DFT results

compound, case, functional, remark, result
(0001) surface of β-Si3N4 bearing 6.0 NH2 and 6.0 NH per square nanometer, "band of the umbrella of CH3 bonded to N (mixed with the antisymmetric deformation of CH3 bonded to N; 4 modes per cell) at the reacting site after the step N-H* + SiMe2(NMe2)2 → N-SiMe(NMe2)2* + CH4, 1.5 nm² cell", r2SCAN+rVV10, such values missed their lab check in r2SCAN+rVV10; the product may have lower forms, harmonic wavenumber of the band's lowest mode 1430 cm-1; harmonic wavenumber of the band's highest mode 1463 cm-1
amorphous SiO2 with 4.1 OH per nm², "band of the antisymmetric deformation of CH3 bonded to N (mixed with the umbrella of CH3 bonded to N; 8 modes per cell) at the reacting site after the step O-H* + SiMe2(NMe2)2 → O-SiMe(NMe2)2* + CH4, 1.5 nm² cell", r2SCAN+rVV10, "such values missed their lab check in r2SCAN+rVV10; one small patch, and a learned potential made the glass; the product may have lower forms", harmonic wavenumber of the band's lowest mode 1467 cm-1; harmonic wavenumber of the band's highest mode 1517 cm-1
clean p(2×2)-reconstructed Si(100) surface with asymmetric dimers, "band of the symmetric C-H stretch of CH3 bonded to N (2 modes per cell) at the reacting site after the step SiMe3(NMe2) → SiMe3* + NMe2*, 1.2 nm² cell", r2SCAN+rVV10, the product may have lower forms, harmonic wavenumber of the band's lowest mode 2945 cm-1; harmonic wavenumber of the band's highest mode 2954 cm-1; harmonic wavenumber (as seen by a field normal to the surface) 2954 cm-1; harmonic wavenumber (as seen by a field parallel to the surface) 2947 cm-1
(-111) facet of monoclinic HfO2 hydroxylated to 2.3 terminal and 2.3 bridging OH sites per nm², "band of the Zn-O stretch of O bonded to two Hf and Zn (mixed with the motion of the slab's own bonds; 2 modes per cell) at the reacting site after the step O-H* + ZnEt2 → O-ZnEt* + C2H6, 1.3 nm² cell", r2SCAN+rVV10, "such values missed their lab check in r2SCAN+rVV10; the product may have lower forms; less sure, as it couples to atoms that were held", harmonic wavenumber of the band's lowest mode 656 cm-1; harmonic wavenumber of the band's highest mode 687 cm-1; harmonic wavenumber (as seen by a field normal to the surface) 668 cm-1
otherwise H-covered Ge(110), "band of the rock of CH3 bonded to Si (mixed with the wag of SiH2 bonded to C and Ge; 2 modes per cell) at the reacting site after the step SiH3CH3(g) → SiH2CH3* + H* (at two bonded surface atoms (bare Ge and bare Ge)), 1.4 nm² cell", r2SCAN+rVV10, the product may have lower forms, harmonic wavenumber of the band's lowest mode 861 cm-1; harmonic wavenumber of the band's highest mode 884 cm-1
(10-10) surface of AlN with one NH2 group bonded to each outermost aluminum and one hydrogen atom to each outermost nitrogen, "band of the wag of NH2 bonded to Al (mixed with the torsion of NH2 bonded to Al; 5 modes per cell) at the reacting site before the step N-H* + HfCl4 → N-HfCl3* + HCl, 0.9 nm² cell", r2SCAN+rVV10, "less sure, as it couples to atoms that were held", harmonic wavenumber of the band's lowest mode 601 cm-1; harmonic wavenumber of the band's highest mode 635 cm-1
H:Si0.5Ge0.5(100)-2×1 with both atoms of every dimer singly H-terminated, "band of the bend of SiH bonded to two Ge and Si (2 modes per cell) at the reacting site after the step Si-H* + Hf(NMe2)4 → Si-Hf(NMe2)3* + HNMe2, 1.2 nm² cell", r2SCAN+rVV10, one random arrangement of the alloy; the product may have lower forms, harmonic wavenumber of the band's lowest mode 608 cm-1; harmonic wavenumber of the band's highest mode 641 cm-1
"GaN(0001), with NH2 on three in four of the top Ga atoms and NH3 on the rest", "band of the torsion of NH2 bonded to Ga (the 3rd highest in wavenumber of 4 such; 3 modes per cell), 1.0 nm² cell", r2SCAN+rVV10, the slab has an unscreened polarization field, harmonic wavenumber of the band's lowest mode 444 cm-1; harmonic wavenumber of the band's highest mode 452 cm-1
hydroxylated alpha-Al2O3 (0001) carrying 15.3 × 10¹⁴ bridging OH/cm², "band of the O-H stretch of weakly hydrogen-bonded OH bonded to two Al (3 modes per cell) at the reacting site before the step O-H* + O-HfCl3* → (O)2HfCl2* + HCl (earlier: HfCl4 binds at O-H and loses Cl as HCl), 1.4 nm² cell", r2SCAN+rVV10, such values missed their lab check in r2SCAN+rVV10, harmonic wavenumber of the band's lowest mode 3709 cm-1; harmonic wavenumber of the band's highest mode 3738 cm-1; harmonic wavenumber (as seen by a field normal to the surface) 3727 cm-1; harmonic wavenumber (as seen by a field parallel to the surface) 3721 cm-1
clean (111) surface of copper, "band of the C-H stretch of CH bonded to two C (4 modes per cell) at the reacting site after the step aniline → NHPh* + H* (aniline dissociates at a bond to H), 0.9 nm² cell", r2SCAN+rVV10, such values missed their lab check in r2SCAN+rVV10; the product may have lower forms, harmonic wavenumber of the band's lowest mode 3137 cm-1; harmonic wavenumber of the band's highest mode 3184 cm-1